Calculated properties

Formula; Space group; Functional; Shear modulus G [GPa]; Elastic modulus [GPa]; Poisson's ratio σ; Density [g/cc]; Bulk modulus [GPa]; Ranganathan–Ostoja-Starzewski anisotropy index
La2Mg2In; C2/m; r2SCAN meta-GGA; 22.2; 55.1; 0.24; 5.10; 33.7; 1.1
Ca4SiP4; P-43n; r2SCAN meta-GGA; 38.8; 96.1; 0.24; 2.49; 61.3; 0.00
Sr3ZnCoO6; C2/c; r2SCAN+U; 57.8; 150; 0.30; 5.66; 126; 0.96
Pd2FeTi; No. 123; r2SCAN meta-GGA; 85.4; 220; 0.29; 9.22; 172; 0.90
RbBe4B3O9; No. 62; r2SCAN meta-GGA; 49.6; 118; 0.19; 2.79; 50.3; 2.4
MnNiRuSi; F-43m; r2SCAN meta-GGA; 91.0; 240; 0.32; 8.21; 220; 0.52
ScAgBa2O4; No. 123; r2SCAN meta-GGA; 35.9; 95.2; 0.33; 5.71; 91.2; 2.9
BaCa2Pt2; Cmc21; r2SCAN meta-GGA; 18.0; 47.8; 0.33; 7.16; 47.2; 0.15
Sc5Co4Pd; P4/mmm; r2SCAN meta-GGA; 61.4; 154; 0.25; 5.88; 103; 0.01
AlFe4Hf3; No. 123; r2SCAN meta-GGA; 78.0; 200; 0.28; 10.9; 152; 0.37
Ga3Co7; No. 12; r2SCAN meta-GGA; 89.0; 230; 0.29; 8.93; 184; 1.3
ordered W2.5Mo0.5Cr2; No. 123; r2SCAN meta-GGA; 139; 359; 0.29; 14.4; 291; 0.19
Al6PtGe2; No. 189; r2SCAN meta-GGA; 31.5; 85.1; 0.35; 5.53; 92.7; 0.43
ZnBaAs2O7; No. 14; r2SCAN meta-GGA; 30.2; 77.2; 0.28; 4.78; 57.9; 0.66
InSc3P; No. 221; r2SCAN meta-GGA; 53.1; 129; 0.22; 4.01; 76.1; 1.2
HfCaSi2O7; No. 5; r2SCAN meta-GGA; 69.0; 180; 0.30; 4.74; 149; 0.95
GaZn2La2; No. 12; r2SCAN meta-GGA; 25.3; 65.5; 0.29; 6.49; 52.2; 1.1
Al2Cu4TiSc; No. 141; r2SCAN meta-GGA; 65.1; 168; 0.29; 5.96; 133; 1.3
ZrHf2ScN4; No. 10; r2SCAN meta-GGA; 177; 432; 0.22; 9.79; 258; 0.13
CoRhAs6; C2/m; r2SCAN meta-GGA; 88.7; 215; 0.21; 6.96; 125; 0.04
Ga2SbTe4; No. 126; r2SCAN+rVV10; 17.8; 42.2; 0.19; 5.68; 22.0; 0.23
CuRuCoTa; No. 47; r2SCAN meta-GGA; 103; 269; 0.30; 12.7; 226; 1.2
ordered Mg0.75Cd0.25O; No. 65; r2SCAN meta-GGA; 98.2; 244; 0.24; 5.00; 159; 0.11
NaAu(CN3S2)2·3H2O; No. 2; r2SCAN+rVV10; 6.7; 18.1; 0.34; 2.82; 17.3; 4.4